Computed values

LaTiN2 (P4/nmm) / PBEsol+DMFT at 600 K / magnetic ions' share of the states at the poorer edge of the gap by DMFT, taken as 0 if there is no gap or a wide band sets it: 0.00 %
SrTa2O4 (Pbcm), no spin / r2SCAN / formation energy: -2.9 eV per atom